Calculated properties

The band of the Si-O stretch of O bonded to Hf and Si (mixed with the Hf-O stretch of O bonded to Hf and Si; one mode per cell) at the reacting site before the step O-Hf(OMe)3* + H2S → O-Hf(OMe)2(SH)* + MeOH (earlier: Hf(OMe)4 monomer binds at O-H and loses OMe as MeOH) on SiO$_2$(101) (α-cristobalite, 4.9 single silanols/nm²) (slab model with a cell area of 1.6 nm²) was studied in r2SCAN+rVV10 (remark: such values missed their lab check in r2SCAN+rVV10), where its band position (harmonic approximation) equals 1042 cm^-1 and its harmonic wavenumber after deuteration (H → D) equals 1036 cm^-1.